According to r2SCAN+rVV10, the ligand transfer F* + HCOOH → HCOO* + HF, which hands HCOO to a top Mg atom (originally bonded to 5 F) on MgF₂(110) slab (surface unit cell of 1.58 nm²) has a r(O-Mg) at the TS, bond formed of 2.12 Å, a r(H-F) at the TS, bond formed of 1.69 Å, a hydrogen-oxygen distance in the transition-state geometry, for the bond that breaks of 0.99 Å and a minimum possible magnitude of the TS imaginary frequency of 83 cm^-1.